DFT results

We ran ωB97X-D3(BJ) on gaseous [AlI3]2 (name: aluminium triiodide dimer) and found that its zero-point energy is 0.193 eV, its lowest harmonic wavenumber ν̃_min is 15 cm⁻¹ and its largest harmonic wavenumber is 460 cm⁻¹.
We ran ωB97X-D3(BJ) on gaseous CH2FCF2 (name: 1,1,2-trifluoroethyl radical) and found that its zero-point energy is 1.109 eV, its lowest harmonic wavenumber ν̃_min is 107 cm⁻¹ and its largest harmonic wavenumber is 3165 cm⁻¹.
When gaseous BH3(NH3)⁺ (doublet, cation of: amminetrihydridoboron) is calculated with ωB97X-D3(BJ), the zero-point energy is 1.841 eV, the lowest harmonic wavenumber ν̃_min is 164 cm⁻¹ and the largest harmonic wavenumber is 3516 cm⁻¹.
When gaseous GeCl2(OiPr)⁻ (singlet, anion of: dichloro(isopropoxo)germanium) is calculated with ωB97X-D3(BJ), the zero-point energy is 2.737 eV.
We ran ωB97X-D3(BJ) on gaseous Mo(C2H4)(CO)3⁻ (doublet, anion of: tricarbonyl(ethylene)molybdenum) and found that its zero-point energy is 2.066 eV.
When gaseous BiH2⁺ (singlet, cation of: bismuth dihydride) is calculated with ωB97X-D3(BJ), the zero-point energy is 0.293 eV.
When gaseous NbO2Br⁺ (doublet, cation of: bromodioxoniobium) is calculated with ωB97X-D3(BJ), the zero-point energy is 0.164 eV.
We ran ωB97X-D3(BJ) on gaseous SnCl2(NEt2)⁻ (singlet, anion of: dichloro(diethylamido)tin) and found that its zero-point energy is 3.824 eV.
We ran ωB97X-D3(BJ) on gaseous MeCHO⁺ (doublet, cation of: acetaldehyde) and found that its zero-point energy is 1.457 eV, its lowest harmonic wavenumber ν̃_min is 156 cm⁻¹ and its largest harmonic wavenumber is 3217 cm⁻¹.
When gaseous TaCl4(OPh) (name: tetrachloro(phenoxo)tantalum) is calculated with ωB97X-D3(BJ), the zero-point energy is 2.758 eV.
When gaseous Mg(NH2)(OtBu)⁺ (doublet, rearranged, cation of: amido(tert-butoxo)magnesium) is calculated with ωB97X-D3(BJ), the zero-point energy is 4.060 eV.
We ran ωB97X-D3(BJ) on gaseous CoCl2(NH3) (name: amminedichlorocobalt) and found that its zero-point energy is 1.113 eV, its lowest harmonic wavenumber ν̃_min is 63 cm⁻¹ and its largest harmonic wavenumber is 3617 cm⁻¹.
When gaseous BMeCl⁻ (singlet, anion of: chloro(methyl)boron) is calculated with ωB97X-D3(BJ), the zero-point energy is 1.030 eV, the lowest harmonic wavenumber ν̃_min is 83 cm⁻¹ and the largest harmonic wavenumber is 3096 cm⁻¹.
We ran ωB97X-D3(BJ) on gaseous In(O)Me⁻ (doublet, anion of: methyloxoindium) and found that its zero-point energy is 0.973 eV, its lowest harmonic wavenumber ν̃_min is 69 cm⁻¹ and its largest harmonic wavenumber is 3121 cm⁻¹.
We ran ωB97X-D3(BJ) on gaseous ZnMe(CH2tBu) (name: methyl(neopentyl)zinc) and found that its zero-point energy is 5.031 eV.
When gaseous RuCpMe(CO)⁺ (doublet, cation of: carbonyl(cyclopentadienyl)(methyl)ruthenium) is calculated with ωB97X-D3(BJ), the zero-point energy is 3.551 eV.
We ran ωB97X-D3(BJ) on gaseous CuCp(CNMe)⁺ (doublet, cation of: (cyclopentadienyl)(methyl isocyanide)copper) and found that its zero-point energy is 3.505 eV.
We ran ωB97X-D3(BJ) on gaseous Fe(CO)4(CNMe) (name: tetracarbonyl(methyl isocyanide)iron) and found that its zero-point energy is 2.255 eV.
We ran ωB97X-D3(BJ) on gaseous RuEt(CO)⁺ (singlet, rearranged, cation of: carbonyl(ethyl)ruthenium) (remark: a ground state's spin is unsure) and found that its zero-point energy is 1.971 eV.
We ran ωB97X-D3(BJ) on gaseous B(O)H (name: hydridooxoboron) and found that its zero-point energy is 0.394 eV.
When gaseous BCl(NEtMe)⁺ (singlet, cation of: chloro(ethylmethylamido)boron) is calculated with ωB97X-D3(BJ), the zero-point energy is 3.188 eV.
We ran ωB97X-D3(BJ) on gaseous Si(nPr)Cl2⁻ (singlet, anion of: dichloro(propyl)silicon) and found that its zero-point energy is 2.633 eV.
We ran ωB97X-D3(BJ) on gaseous GaMe(NHtBu)⁺ (singlet, cation of: (tert-butylamido)(methyl)gallium) and found that its zero-point energy is 4.764 eV.
When gaseous GaHBr⁺ (singlet, cation of: bromohydridogallium) is calculated with ωB97X-D3(BJ), the zero-point energy is 0.217 eV.
When gaseous ZrCl3Br⁺ (doublet, cation of: bromotrichlorozirconium) is calculated with ωB97X-D3(BJ), the zero-point energy is 0.124 eV, the lowest harmonic wavenumber ν̃_min is 52 cm⁻¹ and the largest harmonic wavenumber is 493 cm⁻¹.
When gaseous Ta(NtBu)(NH2) (name: amido(tert-butylimido)tantalum) is calculated with ωB97X-D3(BJ), the zero-point energy is 4.127 eV.
We ran ωB97X-D3(BJ) on gaseous C6H5Cl (name: chlorobenzene) and found that its zero-point energy is 2.502 eV.
When gaseous IrMeF2 (name: difluoro(methyl)iridium) is calculated with ωB97X-D3(BJ), the zero-point energy is 1.111 eV, the lowest harmonic wavenumber ν̃_min is 112 cm⁻¹ and the largest harmonic wavenumber is 3183 cm⁻¹.
When gaseous CoH(CO)3⁺ (doublet, cation of: tricarbonylhydridocobalt) is calculated with ωB97X-D3(BJ), the zero-point energy is 0.885 eV, the lowest harmonic wavenumber ν̃_min is 85 cm⁻¹ and the largest harmonic wavenumber is 2332 cm⁻¹.
When gaseous IrH(CO)2 (name: dicarbonylhydridoiridium) is calculated with ωB97X-D3(BJ), the zero-point energy is 0.661 eV, the lowest harmonic wavenumber ν̃_min is 56 cm⁻¹ and the largest harmonic wavenumber is 2453 cm⁻¹.
We ran ωB97X-D3(BJ) on gaseous TaO(OMe)3⁻ (doublet, anion of: trimethoxooxotantalum) (remark: the ion is at best metastable) and found that its zero-point energy is 3.434 eV.
We ran ωB97X-D3(BJ) on gaseous In(CF3)2 (name: bis(trifluoromethyl)indium) and found that its zero-point energy is 0.700 eV.